According to rev-vdW-DF2, ordered MoS₀.₅Se₀.₅Te (P3m1) has a volume of 22 Å³/atom.

At the rev-vdW-DF2 level, W₂CrTe₄Se₂ (P3m1) (AFM stacking of FM (101̄0) layers) shows a volume of 23 Å³/atom.

According to DFT (r2SCAN), K₂PdO₂ (Immm) has a volume of 16 Å³/atom.

According to DFT (r2SCAN), Zr₃Ta₄C₇ (R3m) (ε_biax = -1.5% in the (0001) plane) has a volume of 12 Å³/atom.

At the DFT (r2SCAN) level, KLaAs (Imm2) (at 2 GPa) shows a volume of 30 Å³/atom.

According to DFT-PBEsol, Sr2CdAuZn4 (Pm) (remark: doubtful: it relaxed to a cell whose proportions differ from the given one's by over 8%) has a volume of 21 Å³/atom.

At the SOGGA11-X level, Ga₂AsBi (I4̄2d) (at a pressure of 1.5 GPa) (remark: doubtful: the k-mesh, or the interpolation on it, may be too coarse) shows a volume of 26 Å³/atom.

At the DFT (r2SCAN) level, Cd₆Se₅S (P6̄2m) shows a volume of 23 Å³/atom.